Calculated properties

Task: estimate the r2SCAN (VASP) result for Mg substituting for Al at the (111) coherent twin boundary in Al3Sc (scandium trialuminide) (Pm-3m, No. 221) (a mirror twin).
Answer: Bader charge on Mg at the site closest to the fault plane 1.4 e, minimum Mg–Al separation for the site nearest the fault plane 2.816 Å, distance of the Mg atom from its nominal position when occupying the site nearest the fault plane 0.07 Å, QTAIM charge of Mg at a site remote from the fault 1.4 e, distance from Mg to its nearest Al neighbor in the bulk-like region far from the fault 2.903 Å and distance of the Mg atom from its ideal site in the bulk-like region far from the fault 0.00 Å

Task: estimate the DFT-r2SCAN result for the Hf-Mg pair (Hf_In–Mg_Zn) in InGaZnO4 (IGZO) (P2/m, No. 10) (Ga and Zn ordered in rows, charge +1, on the In site with 6 O at 2.17 to 2.23 Å, atom: Mg with 5 O at 1.96 to 2.14 Å, part of the defect).
Answer: ground-state q_Bader(Mg) 1.67 e

Task: estimate the DFT-r2SCAN result for Mg interstitial in a-TiSi (relaxed from the largest voids, mean over sites) (remark: a learned potential made the glass).
Answer: Bader charge of Mg at its equilibrium site 1.53 e, volume of the Bader basin of Mg at its resting site 5.7 Å³, local moment on the Mg atom at its resting site 0.0 μB and separation of the magnesium atom from its closest neighbor in the relaxed state 2.55 Å

Task: estimate the r2SCAN on r2SCAN+rVV10 geometries result for a Mg atom (bonded to 6 C, and to O of the surface) of intact adsorbed MgCp2 on Ru(0001)-p(2×2)-O (θ = 1/4, hcp sites) (coverage 0.99 per nm²) (remark: partly dissociated, with a bond stretched by over 18%).
Answer: ground-state partial charge on Mg from Bader analysis 1.65 e, net Bader charge of the core-ionized magnesium atom, core-hole charge included 1.96 e and Bader electrons gained by the adsorbate upon core-hole creation (overestimates the charge transfer) 0.65

Q: What does r2SCAN on r2SCAN+rVV10 geometries give for a surface Mg atom (bonded to 5 O, and to F of the adsorbate; 2.2 Å below the adsorbate-free surface's top heavy atom) beside reacted CF2 (split into CO (with O from the slab, on Mg) and 2 × F (on Mg)) on clean MgO(100) surface (coverage 0.71 per nm²) (remark: other products may be lower)?
A: The ground-state partial charge on Mg from Bader analysis is 1.67 e and the net Bader charge of the core-ionized magnesium atom, core-hole charge included is 2.29 e.

Task: estimate the r2SCAN on r2SCAN+rVV10 geometries result for a Mg atom (bonded to 6 C, and to 3 Rh of the surface) of intact adsorbed MgCp2 on clean Rh(111) surface (coverage 1.01 per nm²) (remark: partly dissociated, with a bond stretched by over 18%; at best metastable, as a reacted form is lower).
Answer: ground-state partial charge on Mg from Bader analysis 1.58 e, net Bader charge of the core-ionized magnesium atom, core-hole charge included 1.60 e and Bader electrons gained by the adsorbate upon core-hole creation (overestimates the charge transfer) 0.98

Q: What does DFT-r2SCAN give for Mg at the W position (Mg_W) in WC (tungsten carbide) (P-6m2, No. 187)?
A: The net Bader charge of magnesium is 1.66 e, the magnetic moment on the Mg atom is 0.0 μB, the trace of the relaxation volume tensor is 1.5 Å³, the shortest magnesium-carbon distance is 2.29 Å and the shortest magnesium-tungsten distance is 2.80 Å.

Task: estimate the DFT-r2SCAN result for Mg migration by the vacancy mechanism in TaSi2 (P6222) (on Si's site, paired with a vacancy of Si).
Answer: net atomic charge of Mg from Bader analysis, lowest-energy state 1.56 e, magnetic moment of Mg in the lowest-energy state 0.0 μB, ΔV_rel (ground state) 4.9 Å³, shortest Mg–Si interatomic distance in the most stable configuration 2.53 Å and shortest Mg–Ta interatomic distance in the most stable configuration 2.76 Å

Task: estimate the DFT-r2SCAN result for vacancy-mediated migration of Mg in TiAl3 (titanium trialuminide) (I4/mmm, No. 139) (on Al's site, paired with a vacancy of Al).
Answer: net atomic charge of Mg from Bader analysis, lowest-energy state 1.51 e, magnetic moment of Mg in the lowest-energy state 0.0 μB, ΔV_rel (ground state) 2.7 Å³, shortest Mg–Al interatomic distance in the most stable configuration 2.79 Å and shortest Mg–Ti interatomic distance in the most stable configuration 2.81 Å

Q: What does DFT-r2SCAN give for an added Mg atom (bonded to 5 O at 1.96 to 2.17 Å; 3.2 Å into the monoclinic HfO2(010) from the electrode's outer plane) at Mg on Hf's site (3.2 Å into the monoclinic HfO2(010) from the electrode's outer plane) in a stack of TiN(001)/monoclinic HfO2(010)/TiN(001) capacitor with excess oxygen (3.7 atoms/nm²) (remark: one small model of the interface)?
A: The Bader partial charge q of magnesium (ground state) is 1.77 e and the number of electrons gained by the core-ionized atom in bands within ~1 eV of EF is 0.00.

Q: What does r2SCAN+rVV10 give for an isolated Mg atom on unsupported graphene with a 21.8° tilt GB made up of five- and seven-membered rings (where it lands)?
A: The Mg Bader charge is 0.97 e and the r_min(Mg–C) is 2.42 Å.

Task: estimate the DFT-r2SCAN result for magnesium in place of an tungsten atom in amorphous WN (mean over sites) (remark: a learned potential made the glass).
Answer: Mg Bader charge 1.71 e, Bader atomic volume of Mg 4.9 Å³, local magnetic moment of Mg 0.0 μB and d_min(Mg–X), X = any neighbouring atom 2.06 Å

Q: What does DFT-r2SCAN give for Mg interstitial in a-MgAl2O4 (charge +2, mean over cells) (remark: a learned potential made the glass)?
A: The Bader charge of Mg in the initial state of the migration is 1.75 e, the net magnetic moment (spin) before the hop is 0 μB, the nearest-neighbor distance of Mg in the initial state of migration is 1.96 Å and the lattice strain energy of the amorphous network before the migration jump is 3.54 eV.

Task: estimate the DFT-r2SCAN result for a single Mg atom inserted into an organosilicate glass network (SiCOH) with a 2:3 ratio of methyl groups to Si atoms (charge +2, mean over cells' lowest sites) (remark: the glass is a bond-switching model).
Answer: Mg Bader charge 1.78 e and total spin moment of the cell 0 μB

Task: estimate the DFT-r2SCAN result for Mg on Cu's site in Cu (Fm-3m) (108-site supercell) (remark: the lone B has another site of nearly the same energy).
Answer: net Bader charge of magnesium 1.53 e, shortest magnesium-copper distance 2.58 Å, off-center displacement of Mg 0.00 Å, number of atoms in the first coordination shell around Mg 12, trace of the relaxation volume tensor 4.9 Å³ and isotropic elastic dipole P_iso 5.0 eV